Calculated properties

We ran PBEsol on HSE06 geometries on Hf on Al's site next to interstitial H in alpha-Al2O3 (R-3c) (charge -1, spin 1/2, about C1 symmetry, nucleus: Al with 6 O at 1.83 to 1.98 Å, 3.66 Å from the atom with the most spin) (remark: the isotropic part lacks core polarization) and found that its a_iso(²⁷Al) is 46.2 MHz and its b(²⁷Al) = (A_∥ − A_iso)/2 is 0.72 MHz.